| crystal | symmetry | method | result |
|---|---|---|---|
| F5Fe3O | Pm | r²SCAN+U | conduction-band density-of-states effective mass 15 m_0; effective density of states for electrons at T = 300 K 1.4e+21 cm^-3; energy offset of the next same-spin conduction band 0.01 eV; spin splitting between the conduction band edges 0.10 eV; m_h* 13 m_0; density-of-states mass m_d* for holes 13 m_0 |
| Ag2F6Fe | C2/m | r²SCAN+U | Bader volume averaged over Ag sites 16.5 Å3; Bader volume averaged over Fe sites 7.2 Å3; Bader volume averaged over F sites 13.8 Å3 |